Relaxed structures from a DFT study of these cases:
- Nb in place of one Cu atom in the top plane of the Cu(111) surface
- Nb in place of one Cu atom 2.1 Å below the Cu(111) surface
- Nb in place of one Cu atom 4.1 Å below the Cu(111) surface

They can include metastable forms, forms that only their symmetry keeps from distorting, and reference structures, such as a clean host or a free molecule. Many lattices were held, and may come from another functional. Learned potentials proposed many of the starting structures, and made any amorphous part.

A slab (53 Cu and 1 Nb atoms), relaxed in rev-vdW-DF2 with the first 18 atoms held:
54
Lattice="7.6515 0 0 -3.8258 6.6264 0 0 0 23.9" pbc="T T F"
Cu 0 0 5.5
Cu 2.55 0 5.5
Cu 5.101 0 5.5
Cu -1.275 2.209 5.5
Cu 1.275 2.209 5.5
Cu 3.826 2.209 5.5
Cu -2.55 4.418 5.5
Cu 0 4.418 5.5
Cu 2.55 4.418 5.5
Cu 0 1.472 7.583
Cu 2.551 1.472 7.583
Cu 5.101 1.472 7.583
Cu -1.275 3.681 7.583
Cu 1.275 3.681 7.583
Cu 3.826 3.681 7.583
Cu -2.551 5.89 7.583
Cu 0 5.89 7.583
Cu 2.55 5.89 7.583
Cu 1.274 0.735 9.649
Cu 3.824 0.738 9.666
Cu 6.374 0.738 9.667
Cu -0.003 2.944 9.666
Cu 2.551 2.943 9.666
Cu 5.1 2.944 9.668
Cu -1.278 5.152 9.666
Cu 1.273 5.153 9.666
Cu 3.826 5.151 9.667
Cu 0 0 11.733
Cu 2.545 0 11.732
Cu 1.272 2.203 11.732
Cu -0.004 4.415 11.747
Cu 2.548 4.414 11.746
Cu 1.271 6.625 11.746
Cu 3.827 2.209 11.756
Cu 6.369 2.209 11.757
Cu 5.098 4.41 11.757
Cu -0.001 1.467 13.822
Cu 2.541 1.466 13.821
Cu 1.27 3.677 13.832
Cu -2.555 5.891 13.822
Cu -0.006 5.887 13.832
Cu 2.545 5.887 13.832
Cu 5.095 1.472 13.85
Cu -1.283 3.676 13.851
Cu 3.822 3.676 13.85
Cu 1.268 0.732 15.911
Cu 3.801 0.76 15.926
Cu 6.383 0.76 15.926
Cu -0.026 2.911 15.928
Cu 2.559 2.911 15.927
Cu 5.092 2.94 15.944
Cu -1.318 5.147 15.927
Cu 3.85 5.148 15.926
Nb 1.267 5.149 16.033

A slab (53 Cu and 1 Nb atoms), relaxed in rev-vdW-DF2 with the first 18 atoms held:
54
Lattice="7.6515 0 0 -3.8258 6.6264 0 0 0 23.9" pbc="T T F"
Cu 0 0 5.5
Cu 2.55 0 5.5
Cu 5.101 0 5.5
Cu -1.275 2.209 5.5
Cu 1.275 2.209 5.5
Cu 3.826 2.209 5.5
Cu -2.55 4.418 5.5
Cu 0 4.418 5.5
Cu 2.55 4.418 5.5
Cu 0 1.472 7.583
Cu 2.551 1.472 7.583
Cu 5.101 1.472 7.583
Cu -1.275 3.681 7.583
Cu 1.275 3.681 7.583
Cu 3.826 3.681 7.583
Cu -2.551 5.89 7.583
Cu 0 5.89 7.583
Cu 2.55 5.89 7.583
Cu 1.271 0.739 9.659
Cu 3.825 0.736 9.67
Cu 6.38 0.739 9.659
Cu -0.001 2.94 9.659
Cu 2.554 2.947 9.677
Cu 5.097 2.947 9.677
Cu 3.825 5.149 9.678
Cu -1.276 5.153 9.67
Cu 1.275 5.153 9.67
Cu -0.001 0.001 11.749
Cu 2.538 0.006 11.745
Cu 5.111 0.006 11.745
Cu 1.274 2.208 11.749
Cu 6.376 2.208 11.749
Cu -0.001 4.403 11.745
Cu 3.825 2.207 11.773
Cu -2.55 4.417 11.773
Cu 2.548 4.417 11.773
Cu -0.001 1.473 13.843
Cu 2.537 1.504 13.863
Cu 5.111 1.504 13.864
Cu -1.3 3.652 13.863
Cu 1.297 3.652 13.863
Cu 3.824 3.679 13.864
Cu -2.587 5.884 13.864
Cu 2.584 5.884 13.863
Nb -0.001 5.888 13.974
Cu 1.27 0.739 15.914
Cu 6.377 0.739 15.913
Cu -0.002 2.944 15.913
Cu 2.561 2.952 15.959
Cu 5.086 2.952 15.959
Cu 3.824 5.14 15.958
Cu 3.824 0.769 16.071
Cu -1.308 5.138 16.072
Cu 1.303 5.138 16.073

A slab (53 Cu and 1 Nb atoms), relaxed in rev-vdW-DF2 with the first 18 atoms held:
54
Lattice="7.6515 0 0 -3.8258 6.6264 0 0 0 23.9" pbc="T T F"
Cu 0 0 5.5
Cu 2.55 0 5.5
Cu 5.101 0 5.5
Cu -1.275 2.209 5.5
Cu 1.275 2.209 5.5
Cu 3.826 2.209 5.5
Cu -2.55 4.418 5.5
Cu 0 4.418 5.5
Cu 2.55 4.418 5.5
Cu 0 1.472 7.583
Cu 2.551 1.472 7.583
Cu 5.101 1.472 7.583
Cu -1.275 3.681 7.583
Cu 1.275 3.681 7.583
Cu 3.826 3.681 7.583
Cu -2.551 5.89 7.583
Cu 0 5.89 7.583
Cu 2.55 5.89 7.583
Cu 1.278 0.738 9.675
Cu 3.825 0.734 9.69
Cu 6.373 0.738 9.675
Cu -0.001 2.927 9.662
Cu 2.548 2.946 9.69
Cu 5.103 2.946 9.69
Cu -1.292 5.163 9.662
Cu 1.29 5.163 9.662
Cu 3.825 5.15 9.675
Cu -0.001 0 11.774
Cu 2.537 0.03 11.795
Cu 5.113 0.03 11.794
Cu 1.294 2.182 11.794
Cu 3.825 2.208 11.787
Cu 6.355 2.182 11.794
Nb -0.001 4.417 11.843
Cu 2.583 4.413 11.794
Cu 5.067 4.413 11.794
Cu -0.001 1.481 13.885
Cu 2.557 1.477 13.913
Cu 5.092 1.477 13.913
Cu 3.824 3.673 13.913
Cu -2.545 5.887 13.885
Cu 2.543 5.887 13.885
Cu -1.304 3.666 13.977
Cu 1.301 3.666 13.977
Cu -0.001 5.922 13.976
Cu 1.272 0.735 15.956
Cu 3.824 0.739 16.013
Cu 6.377 0.735 15.956
Cu -0.002 2.938 16.017
Cu 2.551 2.943 16.013
Cu 5.097 2.944 16.013
Cu -1.283 5.158 16.016
Cu 1.28 5.158 16.017
Cu 3.824 5.156 15.955
